NiGe3S4 (Pmmm, #47)
functional: MS2
total magnetic moment per atom: 0.22 μB per atom

BiTl2FeO6 (P1), spins parallel
functional: HISS
total magnetic moment per atom: 0.50 μB per atom

Co7Hf2 (C2/m, #12)
functional: rMS-RPBEl
total magnetic moment per atom: 1.03 μB per atom

FePt6Ni (P4/mmm)
functional: mBEEF
total magnetic moment per atom: 0.23 μB per atom

PtCo5Mn2 (P4mm, #99), (110)-plane biaxial strain: +3%
functional: DFT-PBEsol
total magnetic moment per atom: 1.93 μB per atom

MoNiF6 (R-3, #148)
functional: vdW-DF2
total magnetic moment per atom: 0.00 μB per atom

NbTa4CrGe6 (P2/m, #10)
functional: DFT-HSE06
total magnetic moment per atom: 0.25 μB per atom

ZnMn2C (R-3m, #166)
functional: PBEsol+SOC
total magnetic moment per atom: 1.05 μB per atom

CoNbSe2 (P-4m2, #115), (001)-plane biaxial strain: +1.2%
functional: rVV10+SOC
total magnetic moment per atom: 0.10 μB per atom

FeWMn6 (Amm2, #38)
functional: DFT-PBEsol
remark: doubtful
total magnetic moment per atom: 0.81 μB per atom

Mn4Fe3Ni (P-4m2)
functional: optB88-vdW
total magnetic moment per atom: 0.24 μB per atom

Fe7Sn (I4/mmm), -3% uniaxial strain along [001]
functional: AM05
total magnetic moment per atom: 1.90 μB per atom

FeCuBr2I2 (P1, #1)
functional: DFT-HSE06
total magnetic moment per atom: 0.00 μB per atom

elpasolite SmNaCs2Cl6, 4 GPa
functional: r2SCAN-L
total magnetic moment per atom: 0.50 μB per atom

Co2Pt5Zr (I4/mmm, #139), moments aligned ferromagnetically
functional: DFT-PBEsol
total magnetic moment per atom: 0.58 μB per atom

Mo2VSn2S10 (P-3m1, #164)
functional: r2SCAN+SOC
total magnetic moment per atom: 0.08 μB per atom